First-principles data

bare α-Al$_2$O$_3$ (0001) substrate, Cl atom (bonded to Al of the surface) of reacted SiMe2Cl2 (split into C2H6ClSi (on O) and Cl (on Al)), surface concentration Γ = 0.73 nm⁻² by HSE06 ΔSCF on r2SCAN+rVV10 geometries (remark: its lab check passed, but had no case like this; other products may be lower) → core-level Cl 2p3/2 binding energy (from the vacuum level of the adsorbate-free surface, calibrated to one measured line) 203.00 eV
HfO$_2$ (amorphous, 6.7 surface F per nm²), Cl atom (bonded to Al, and to Hf of the surface; one of 2 alike) of intact adsorbed AlCl3, surface concentration Γ = 0.84 nm⁻² by PBEsol ΔSCF on r2SCAN+rVV10 geometries (remark: its lab check passed, but had no case like this; one small patch, and a learned potential made the glass; the surface is metastable, as it has a lower form) → core-level Cl 2p3/2 binding energy (from the vacuum level of the adsorbate-free surface, calibrated to one measured line) 205.86 eV